First-principles data

Mg<sub>2</sub>Sc<sub>2</sub>Ag<sub>3</sub>Zn (P-4m2, #115) / PBEsol / formation energy -0.30 eV atom⁻¹
Rb<sub>2</sub>SrSnTe<sub>4</sub> (I-42m, #121) / PBEsol / formation energy -0.91 eV atom⁻¹
BaCaAg<sub>2</sub>Zn<sub>2</sub> (P-3m1, #164) / PBEsol / formation energy -0.25 eV atom⁻¹
ZrNbFe<sub>2</sub>P<sub>2</sub> (Pmn2<sub>1</sub>, #31) / mBEEF / formation energy -0.88 eV atom⁻¹
NaLi<sub>2</sub>AgIn<sub>2</sub>Ga<sub>2</sub>S<sub>8</sub> (C2, #5) / PET-OMAD-S (machine-learned potential) / formation energy -0.83 eV atom⁻¹
Cd<sub>3</sub>Zn<sub>2</sub>HgO<sub>6</sub> (C2/m, #12) / r2SCAN / formation energy -1.13 eV atom⁻¹
In<sub>7</sub>As<sub>4</sub>Sb<sub>3</sub> (R3, #146) / PBEsol / formation energy -0.13 eV atom⁻¹
Rb<sub>2</sub>CrCl<sub>4</sub> (I4/mmm, #139) / TM (remark: doubtful: it includes the strain energy of another functional's geometry) / formation energy -1.71 eV atom⁻¹
MgLuScB<sub>6</sub> (P-6m2, #187) / r²SCAN+SOC / formation energy -0.62 eV atom⁻¹
MgHgBeS<sub>3</sub> (P3m1, #156) / MACE-MPA-0 (machine-learned potential) / formation energy -0.75 eV atom⁻¹
Cd<sub>3</sub>HgS<sub>4</sub> (Pmn2<sub>1</sub>, #31) / PET-OMAD-S (machine-learned potential) / formation energy -0.52 eV atom⁻¹
Ba<sub>2</sub>Sr<sub>2</sub>P<sub>2</sub>O (I4/mmm, #139) / r2SCAN / formation energy -1.81 eV atom⁻¹
CaIrO<sub>4</sub> (C2/c, #15) / PBEsol / formation energy -1.50 eV atom⁻¹
Pd<sub>3</sub>Tl<sub>2</sub>SeS (R3m, #160) / r²SCAN+SOC / formation energy -0.40 eV atom⁻¹
Zr<sub>6</sub>CuGa<sub>2</sub> (P-62m, #189) / vdW-DF2 / formation energy -0.25 eV atom⁻¹
K<sub>2</sub>AlGaSe<sub>4</sub> (C2, #5) / PET-OMat-S+D3(BJ) (machine-learned potential) / formation energy -1.03 eV atom⁻¹
Bi<sub>2</sub>Ti<sub>2</sub>O<sub>7</sub> (C2/m, #12) / PBEsol / formation energy -2.26 eV atom⁻¹
LaRh<sub>2</sub>P<sub>2</sub> (I4/mmm, #139) / HSE06 (remark: doubtful: it includes the strain energy of another functional's geometry) / formation energy -1.36 eV atom⁻¹
Cr<sub>2</sub>Ta<sub>2</sub>C<sub>3</sub> (C2/m, #12) / PBEsol / formation energy -0.48 eV atom⁻¹
Ag8In2Ga (C2/m) / r2SCAN / formation energy -0.02 eV atom⁻¹
YLu<sub>2</sub>Ni<sub>3</sub>In<sub>3</sub> (Amm2, #38) / optPBE-vdW (remark: doubtful: it includes the strain energy of another functional's geometry) / formation energy -0.50 eV atom⁻¹
Sc<sub>3</sub>ZnAl<sub>2</sub> (P4/mmm, #123) / LDA (remark: doubtful: it includes the strain energy of another functional's geometry) / formation energy -0.47 eV atom⁻¹
KIn<sub>2</sub>F<sub>7</sub> (Cmmm, #65) / PBEsol / formation energy -2.61 eV atom⁻¹
Mg<sub>5</sub>SSe<sub>4</sub> (Immm, #71) / vdW-DF (remark: doubtful: it includes the strain energy of another functional's geometry) / formation energy -1.39 eV atom⁻¹